Calculated properties

1. Cu₂PtTi [Pmn2₁, No. 31]: DFT-r2SCAN magnetic moment per atom 0.0 Bohr magnetons per atom
2. TaHf₂MnN₅ [Cmcm, No. 63]: DFT-r2SCAN enthalpy of formation -1.3 eV atom⁻¹
3. IrAl₂O₆ [P3̄1c, No. 163]: DFT-r2SCAN average volume per atom 9 Å3/atom
4. TiSrTeO₅ [P6₃, No. 173]: the learned potential PET-MAD, at its own relaxed structure and not DFT's volume V after geometry optimisation with a machine-learned force field 13.59 Å3/atom, MLIP formation energy (MLIP-relaxed structures) -2.478 eV atom⁻¹, MLIP energy above competing phases (MLIP-relaxed structures) 96 meV per atom
5. tungsten dioxide [P2₁/m, No. 11]: r2SCAN+rVV10 magnetic moment per atom 0.0 Bohr magnetons per atom
6. Pt₂FeW [I4/mmm, No. 139]: DFT-r2SCAN magnetic moment per atom 0.6 Bohr magnetons per atom
7. TcCCl₇ [Cc, No. 9]: r2SCAN+rVV10 average volume per atom 24 Å3/atom
8. SrBiCdFeO6 [P21]: r2SCANh energy gap at the r²SCANh level 1.69 eV, difference between the direct and fundamental band gaps (r2SCANh) 0.00 eV
9. MgSb2S4 [Cmc21]: r2SCAN+rVV10 enthalpy of formation -0.7 eV atom⁻¹
10. MgAl2SbAsSe4 [R-3m]: G0W0 with spin-orbit coupling computed energy gap 0.5 eV
11. Pd₁₄CoTh₄Y [C2/m, No. 12], double counting: fixed, bands: pbesol, kelvin: 600: PBEsol+DMFT at 600 K with a fixed double counting, paramagnetic DMFT bandgap E_g in the PM phase 0.0 eV, DMFT quasiparticle mass enhancement m*/m_b 1.69, DMFT electronic specific heat coefficient per formula unit 22.8 mJ/(mol K²), largest screened local moment along one axis from paramagnetic DMFT 0.58 μB, largest instantaneous local magnetic moment along one axis from DMFT 1.44 μB
12. RuNi₆La₁₂ [Im3̄, No. 204]: DFT-r2SCAN theoretical density 7.09 g/cm3, decomposition energy (negative if stable) 67 meV per atom, cohesive energy E_c 4.46 eV atom⁻¹, density of states at the Fermi level 0.72 per eV per atom